Calculated properties

According to r²SCAN+rVV10, MoOCl4 adsorbed on a full inhibitor layer of (dimethylamino)trimethylsilane (bound by SiMe3(NMe2) → SiC5H14N* + ½ H2; 2.0 per nm²), less one molecule per cell, on bare Mo(110) (1.54 nm² cell) has a shortest Mo_mol···Mo_surf contact of 2.52 Å.